First-principles data

adsorbed CH3CHCH on N/Ti-terminated TiN(100) was studied in rev-vdW-DF2, where its net Bader charge on the adsorbate equals -0.57 e, its work function change on adsorption (one adsorbate per 1.07 nm²) equals 0.34 eV and its highest harmonic wavenumber of the adsorbate equals 2991 cm-1.
HfF4/Co(0001), clean surface (coverage 1.19 per nm², intact) was studied in r²SCAN+rVV10, where its net Bader charge on the adsorbate equals -0.25 e, its work function change on adsorption equals 0.72 eV and its magnitude of the adsorbate's Hirshfeld spin moment equals 0.10 μB.
ring-C6 adsorbed on Si-terminated tetragonal MoSi2(112) (ring-C6: a ring of bare carbon atoms) was studied in rev-vdW-DF2 (remark: a pose that displaces a surface atom is lower), where its net Bader charge on the adsorbate equals -3.37 e, its work function change on adsorption (one adsorbate per 1.24 nm²) equals 0.22 eV and its highest harmonic wavenumber of the adsorbate equals 1308 cm-1.
Ni(PF3)4 on Al/Ni-terminated NiAl(110) with 12.2 preadsorbed Al atoms/nm² (1.64 nm² cell) was studied in rev-vdW-DF2, where its net Bader charge on the adsorbate equals -0.14 e, its work function change on adsorption equals -0.02 eV and its highest harmonic wavenumber of the adsorbate equals 895 cm-1.